DFT (r2SCAN) run on Ba2IrCuAl4 (Amm2), (100) surface, ending in Al over BaIr finished: E_vac − EF = 3.27 eV
DFT (r2SCAN) run on Sn4RhNiCa2 (100) (No. 38), terminated by half a layer of Sn over Sn and CaRh finished: E_vac − EF = 4.57 eV
DFT (r2SCAN) run on delta-Al3Ni2 (0001), terminated by Al over Ni finished: E_vac − EF = 4.39 eV
DFT (r2SCAN) run on Pd2MnIn (Fm-3m), (100) surface, ending in 2 Pd over MnIn finished: E_vac − EF = 4.66 eV
DFT (r2SCAN) run on AlTi3N (110) (No. 221), terminated by half a layer of Ti over TiAlN finished: E_vac − EF = 2.90 eV
DFT (r2SCAN) run on Ga2Fe3 (10-11) (No. 166), terminated by Ga over Fe finished: E_vac − EF = 4.30 eV
DFT (r2SCAN) run on Sc3Se (Cmcm), (001) surface, ending in Sc over Sc finished: E_vac − EF = 3.25 eV
DFT (r2SCAN) run on MnSmSi (103) (No. 129), terminated by Si over Sm, Mn and Si finished: E_vac − EF = 3.33 eV